Within GAM, Mn₆O in P-31m, no. 162 is found to have a density of states within about 0.4 eV of the Fermi level of 1.228 states/eV per atom.
Ru₂Pt₃ in R-3m, no. 166 was studied in MS1, where its density of states within about 0.4 eV of the Fermi level equals 1.026 states/eV per atom.